Calculated properties

Be2MgF6 (C2/c) by r²SCAN -> distance between the nearest beryllium and fluorine atoms 1.52 angstrom, distance between the nearest magnesium and fluorine atoms 1.92 angstrom
PuZnRa2O6 (Immm) by r2SCAN+U -> maximum integrated spin magnetization within an atomic sphere 2.13 Bohr magnetons
AlMn3Hf2 (P6_3/mmc) by r²SCAN -> ε2 at 0.5 eV excluding the intraband (Drude) term 58, ε2 at 0.75 eV excluding the intraband (Drude) term 47, ε2 at 1 eV excluding the intraband (Drude) term 40, ε2 at 1.25 eV excluding the intraband (Drude) term 33, ε2 at 1.5 eV excluding the intraband (Drude) term 28, ε2 at 2 eV excluding the intraband (Drude) term 23
Ni14ZnGa (Amm2) by r²SCAN -> magnetic moment 0.5 μ_B/atom